According to r2SCAN, Na₂YSbTe₄ (space group P2/m) has a Hill-averaged shear modulus GH of 19.64 GPa, a Young's modulus (Voigt–Reuss–Hill average) of 48.87 GPa, a Hill-averaged Poisson ratio of 0.244, a polycrystalline longitudinal elastic wave velocity vl of 3.403 km/s and a transverse wave speed cT in a polycrystalline solid of 1.980 km/s.
According to r2SCAN, LiAgSc2Se4 (space group I-4) has a Hill-averaged shear modulus GH of 9.32 GPa, a Young's modulus (Voigt–Reuss–Hill average) of 25.93 GPa, an elastic stiffness coefficient c11 of 46.39 GPa, an elastic stiffness coefficient c12 of 34.22 GPa and an elastic stiffness coefficient c13 of 36.84 GPa.
At the PET-OMat-S (machine-learned potential) level, La₄Ir₃Zn (space group Pmm2) shows a Hill-averaged shear modulus GH of 19.01 GPa, a Young's modulus (Voigt–Reuss–Hill average) of 52.55 GPa, a Hill-averaged Poisson ratio of 0.382, a polycrystalline longitudinal elastic wave velocity vl of 3.167 km/s, a transverse wave speed cT in a polycrystalline solid of 1.383 km/s and an elastic Debye temperature θD of 159.0 K.
According to MACE-MPA-0 (machine-learned potential), Sc₂Cu₉Ga (space group P4/mmm) (same cell size and shape as Sc₂Co₉Ga) has a Hill-averaged shear modulus GH of 46.77 GPa, a Young's modulus (Voigt–Reuss–Hill average) of 129.6 GPa, an elastic stiffness coefficient c11 of 219.9 GPa, an elastic stiffness coefficient c12 of 169.0 GPa, an elastic stiffness coefficient c13 of 174.8 GPa and an elastic stiffness coefficient c33 of 224.3 GPa.
At the PBEsol level, Ba₂PbWO₆ (space group C2/m) shows a Hill-averaged shear modulus GH of 29.28 GPa, a Young's modulus (Voigt–Reuss–Hill average) of 80.65 GPa, a Hill-averaged Poisson ratio of 0.377, a polycrystalline longitudinal elastic wave velocity vl of 4.320 km/s and a transverse wave speed cT in a polycrystalline solid of 1.917 km/s.
According to SevenNet-0 (machine-learned potential), RbCuC₂ (space group P4₂/mmc) has a Hill-averaged shear modulus GH of 15.16 GPa, a Young's modulus (Voigt–Reuss–Hill average) of 38.94 GPa, an elastic stiffness coefficient c11 of 168.4 GPa, an elastic stiffness coefficient c12 of -1.41 GPa, an elastic stiffness coefficient c13 of 5.45 GPa and an elastic stiffness coefficient c33 of 20.81 GPa.
According to optPBE-vdW, CsZnInCl₆ (space group P312) has a Hill-averaged shear modulus GH of 6.99 GPa, a Young's modulus (Voigt–Reuss–Hill average) of 18.74 GPa, an elastic stiffness coefficient c11 of 36.68 GPa, an elastic stiffness coefficient c12 of 18.00 GPa and an elastic stiffness coefficient c13 of 14.14 GPa.
At the MACE-MPA-0 (machine-learned potential) level, Be₂ZnS₂Se (space group Cmc2₁) shows a Hill-averaged shear modulus GH of 41.80 GPa, a Young's modulus (Voigt–Reuss–Hill average) of 106.7 GPa, a Hill-averaged Poisson ratio of 0.277, a polycrystalline longitudinal elastic wave velocity vl of 6.102 km/s, a transverse wave speed cT in a polycrystalline solid of 3.392 km/s and an elastic Debye temperature θD of 435.2 K.
According to PBEsol, NaCaIrH6 (space group P42/mmc) has a Hill-averaged shear modulus GH of 30.98 GPa, a Young's modulus (Voigt–Reuss–Hill average) of 76.03 GPa, a largest normal-mode wavenumber at the simulation cell's Brillouin-zone center of 2041 cm-1, a total-energy difference E − E(ordered F4̄3m) of 5.667 meV/atom, a Hill-averaged Poisson ratio of 0.227 and a polycrystalline longitudinal elastic wave velocity vl of 4.285 km/s.
At the PBEsol level, SrCd₂Sb₂ (space group P3̄m1) (same cell size and shape as SrCd₂As₂) shows a Hill-averaged shear modulus GH of 19.94 GPa, a Young's modulus (Voigt–Reuss–Hill average) of 55.55 GPa, an elastic stiffness coefficient c11 of 132.7 GPa, an elastic stiffness coefficient c12 of 79.05 GPa and an elastic stiffness coefficient c13 of 63.62 GPa.
According to PET-OMat-S (machine-learned potential), AuNiPd₂ (space group P3m1) has a Hill-averaged shear modulus GH of 42.19 GPa, a Young's modulus (Voigt–Reuss–Hill average) of 116.4 GPa, an elastic stiffness coefficient c11 of 217.0 GPa, an elastic stiffness coefficient c12 of 143.6 GPa, an elastic stiffness coefficient c13 of 119.7 GPa and an elastic stiffness coefficient c33 of 246.5 GPa.
At the r2SCAN level, Ga₄Al₂As₃Sb₃ (space group P3m1) shows a Hill-averaged shear modulus GH of 37.51 GPa, a Young's modulus (Voigt–Reuss–Hill average) of 93.51 GPa, an elastic stiffness coefficient c11 of 115.8 GPa, an elastic stiffness coefficient c12 of 37.71 GPa, an elastic stiffness coefficient c13 of 29.06 GPa and an elastic stiffness coefficient c33 of 130.2 GPa.